First-principles data

* α-Ta2C (space group P-3m1): PBEsol elastic constant C13 150.6 GPa, elastic constant C33 521.4 GPa, elastic constant C44 135.2 GPa, Poisson's ratio (Hill average) 0.270, longitudinal speed of sound in a polycrystal 5.559 km/s, transverse speed of sound in a polycrystal 3.122 km/s
* orthorhombic Sr2MnF6 (space group No. 64), on the lattice of Sr2CuF6: PBEsol mean distance to the nearest neighbour 2.227 Å, mean distance from the Mn site to its 4 nearest neighbours 2.052 Å
* tetragonal Ta4CoW5 (space group No. 123), on the lattice of Ta4NbW5: PBEsol+DMFT calculated band gap 0.00 eV
* tetragonal GdGa2Sb (space group No. 123): SevenNet-l3i5 (machine-learned potential) formation energy -0.52 eV/atom
* trigonal ordered Hf0.5Ti1.5BiP (space group No. 156): PET-MAD-S 1.6 (machine-learned potential) shear modulus (Hill average) 66.49 GPa, Young's modulus (Hill average) 165.7 GPa, elastic constant C11 179.3 GPa, elastic constant C12 65.81 GPa, elastic constant C13 78.66 GPa, elastic constant C33 172.8 GPa
* rhombohedral Ba4Se3 (space group No. 166): PET-OMat-S (machine-learned potential) shear modulus (Hill average) 10.61 GPa, Young's modulus (Hill average) 27.79 GPa, Poisson's ratio (Hill average) 0.309, longitudinal speed of sound in a polycrystal 2.957 km/s, transverse speed of sound in a polycrystal 1.554 km/s, elastic Debye temperature 148.3 K
* SrPbMgH6 (space group P3m1): HSE06+BSE reflectance at 589 nm 25.82 %, refractive index at 589 nm 3.066
* RuGaH6 (space group R-3): SevenNet-l3i5 (machine-learned potential) formation energy 0.23 eV/atom
* orthorhombic Ni3Cu2Ga (space group No. 65): PET-OMat-S (machine-learned potential) formation energy -0.16 eV/atom
* monoclinic Ca2CoNi3 (space group No. 12), +3.6% uniaxial strain along [010]: PBEsol density of states within about 0.4 eV of the Fermi level 1.053 states/eV per atom, largest spin moment on one atom 1.091 μB, energy relative to the unstrained cell 6.907 meV/atom, uniaxial stress, positive in tension 4.154 GPa
* rhombohedral Sc2AlSe (space group No. 160): PET-MAD-S 1.6 (machine-learned potential) volume 21.5 Å³/atom
* cubic Rb3CrTe4 (space group No. 217), -1.5% biaxial strain in the (001) plane, other dimensions held: SOGGA density of states within about 0.2 eV of the Fermi level 0.502 states/eV per atom, spin polarisation near the Fermi level 99.81 %, largest spin moment on one atom 1.410 μB, energy relative to the unstrained cell 1.842 meV/atom, mean in-plane stress, positive in tension -0.515 GPa